Calculated properties

Q: What does PBEsol give for diffusion of the pair of substitutional C and a vacancy on N sites along the Σ3 (111)[1-10] symmetric tilt grain boundary in rock-salt TiN (remark: not checked against measurements)?
A: The segregation energy referenced to the identical defect in bulk TiN (negative values favor segregation) is -0.12 eV.